compound & case & theory & remark & energy of the segregated solute minus that of the solute at an interstitial site in bulk RuAl [eV] \\
\hline
O interstitial at the Σ5 (210)[001] symmetric tilt grain boundary in CsCl-type RuAl & most stable interstitial site, one solute atom per 1.19 nm² & r²SCAN & not checked against measurements & -0.73 \\